## β-Si3N4, rhenium-for-silicon substitution (Re_Si), charge +2, spin 1/2, about Cs symmetry, nucleus: Re with 4 N at 1.84 to 1.87 Å, part of the defect and with the most spin
r²SCAN on HSE06 geometries results
remark: transition-metal guests' couplings missed their lab check; the orbital term is left out, and may be large
anisotropic ¹⁸⁷Re hyperfine constant b (A∥ = a + 2b): 172 MHz